Simulation summary

- V_As + F near the Al2O3/In0.5Ga0.5As(001) interface with cation termination, 7.9 Å deep in In0.5Ga0.5As, from interface 1 at its cation-terminated top (001) face bordering Al2O3: HISS (remark: one site in one model; not checked against measurements) binding energy Eb referenced to an isolated F atom, positive for a bound state, with the defect charge unchanged at +1 4.30 eV, binding energy Eb referenced to an isolated F atom, positive for a bound state, with the defect charge unchanged at 0 5.08 eV, energy cost of removing the bound F as a free atom with the Fermi energy at the valence band edge Ev of In0.5Ga0.5As 5.12 eV, binding energy with respect to free atomic fluorine for a mid-gap Fermi level in In0.5Ga0.5As (positive means favourable) 4.70 eV, binding energy relative to an isolated F atom with the Fermi level at the conduction band minimum of In0.5Ga0.5As (positive = bound) 4.95 eV